DFT results

[DFT-r2SCAN] AgInCr4Se8 in F-43m: occupied Cr 3d band center relative to the valence band maximum = -2.08 eV, number of 4p electrons per selenium atom in filled states = 4.6, occupied Se 4p band center relative to the valence band maximum = -2.86 eV